CHGNet 0.3.0 (machine-learned potential) predicts that hcp Ru (P63/mmc) has a lowest optical-branch frequency at the BZ center (negative for an imaginary mode) of 82.38 1/cm.
DFT-PBEsol predicts that Rb2Se5 (C2/m) has a lowest optical-branch frequency at the BZ center (negative for an imaginary mode) of 40.76 1/cm.
DFT-PBEsol gives Co5B2 (C2/c) a lowest optical-branch frequency at the BZ center (negative for an imaginary mode) of 109.5 1/cm.
DFT-PBEsol predicts that URuSb2 (P4/nmm) has a lowest optical-branch frequency at the BZ center (negative for an imaginary mode) of 65.83 1/cm.
hybrid DFT (HSE06) gives Ti4GaC2S (P-6m2) a lowest optical-branch frequency at the BZ center (negative for an imaginary mode) of 107.3 1/cm.
DFT (r2SCAN) predicts that Rb2LiInH6 (Fm-3m) has a lowest optical-branch frequency at the BZ center (negative for an imaginary mode) of 99.90 1/cm.
DFT (LDA) predicts that Sc2MnCuC (P4/mmm) (remark: not the ground state; doubtful) has a lowest optical-branch frequency at the BZ center (negative for an imaginary mode) of 96.79 1/cm.
DFT-PBEsol gives InPS2 (R-3m) a lowest optical-branch frequency at the BZ center (negative for an imaginary mode) of -262.4 1/cm.
DFT-PBEsol predicts that MgCrCo2B4 (Pmmm) has a lowest optical-branch frequency at the BZ center (negative for an imaginary mode) of 142.9 1/cm.
hybrid DFT (HSE06) predicts that Nb3Mo3Ni2 (P4mm) has a lowest optical-branch frequency at the BZ center (negative for an imaginary mode) of 122.4 1/cm.
DFT-PBEsol predicts that YSc2AlN4 (Pmmm) has a lowest optical-branch frequency at the BZ center (negative for an imaginary mode) of -160.1 1/cm.
DFT-PBEsol gives AgMg5 (I4/mcm) a lowest optical-branch frequency at the BZ center (negative for an imaginary mode) of 65.50 1/cm.